Calculated properties

Task: estimate the HSE result for MnPbO3 (R-3) (remark: doubtful: it relaxed to a cell whose proportions differ from the given one's by over 8%).
Answer: computed direct gap Eg,dir 3.619 eV and maximum atom-resolved spin moment 2.714 Bohr magnetons

Q: What does r²SCAN give for scheelite-type BaWO4 (I4_1/a, No. 88) (at 3 GPa)?
A: The computed direct gap Eg,dir is 5.298 eV.

Q: What does optB88-vdW give for rhombohedral MgBeZn2Te4 (R3m, No. 160) (-2.4% biaxial strain in the (10-10) plane)?
A: The computed direct gap Eg,dir is 1.555 eV.

Task: estimate the HSE result for tetragonal La3LuAu4O4 (I4mm, No. 107) (remark: doubtful: the gap is so narrow that the bands may be crossed or inverted).
Answer: computed direct gap Eg,dir 0.111 eV

Q: What does PBEsol0 give for CsPd2H (Fd-3m)?
A: The computed direct gap Eg,dir is 2.669 eV.

Task: estimate the r²SCAN result for cubic Sr2AuP (Fm-3m, No. 225).
Answer: computed direct gap Eg,dir 1.271 eV

Q: What does HSE give for tetragonal Ag2InBS4 (I-4, No. 82)?
A: The computed direct gap Eg,dir is 2.388 eV.

Q: What does r²SCAN+D3(BJ)-ATM give for trigonal Mg3SSe2 (P3m1, No. 156)?
A: The computed direct gap Eg,dir is 3.464 eV.